Simulation summary

wurtzite ZnO (space group P63mc), F on O's site next to N on O's site, charge +1, spin 1/2, about Cs symmetry, nucleus: Zn with 1 N at 1.91 Å and 2 O at 1.92 Å, 1.91 Å from the atom with the most spin by DFT-HSE06 (remark: the isotropic part lacks core polarization) => smallest-magnitude principal value of the ⁶⁷Zn hyperfine tensor -29.9 MHz, ⁶⁷Zn HFC tensor eigenvalue of intermediate magnitude -30.1 MHz, ⁶⁷Zn HFC tensor eigenvalue of greatest magnitude -38.6 MHz
c-Si, Zn-Sb pair (ZnSi–SbSi), charge 0, spin 1/2, about Cs symmetry, nucleus: Zn with 3 Si at 2.32 to 2.40 Å and 1 Sb at 2.57 Å, part of the defect, 2.39 Å from the atom with the most spin by DFT-HSE06 (remark: probably depends on the cell's size; the isotropic part lacks core polarization) => smallest-magnitude principal value of the ⁶⁷Zn hyperfine tensor 0.79 MHz, ⁶⁷Zn HFC tensor eigenvalue of intermediate magnitude -30.3 MHz, ⁶⁷Zn HFC tensor eigenvalue of greatest magnitude -33.1 MHz
InGaZnO4 (space group P2/m), N-Li pair (NO–LiZn), Ga and Zn ordered in rows, charge +1, spin 1/2, on the O site with 2 Ga and 2 Zn at a mean 2.03 Å, about C1 symmetry, nucleus: Zn with 4 O at 1.95 to 2.21 Å, 2.34 Å from the atom with the most spin by DFT-HSE06 (remark: this charge is never the stable one; the isotropic part lacks core polarization) => smallest-magnitude principal value of the ⁶⁷Zn hyperfine tensor 4.07 MHz, ⁶⁷Zn HFC tensor eigenvalue of intermediate magnitude 7.15 MHz, ⁶⁷Zn HFC tensor eigenvalue of greatest magnitude 16.6 MHz